Computed values

A-type gadolinia, under biaxial strain of +0.5% in the (10-10) plane by HSE06 => total magnetic moment per atom 2.8 μB per atom
Ba₄Sn (space group I4/m) by PBEsol (remark: without LO-TO splitting) => top zone-centre optical mode 108 cm-1